First-principles data

Calculations on AlBN2 [P3m1] with HSE yield a theoretical E_g (direct) of 6.559 eV.
Calculations on XeF2 (xenon difluoride) [#139] with HSE06+D3 yield a unit-cell parameter a of 4.393 angstrom, a cell length c of 7.152 angstrom, a calculated density of 4.072 g/cm3 and a mean nearest-neighbour (NN) spacing of 1.995 angstrom. When XeF2 (I4/mmm) is measured, a = 4.315, c = 6.99 Å (tetragonal, single crystal, X-ray and neutron diffraction) and the density is 4.32 g/cm³ (body-centred tetragonal, 298 K).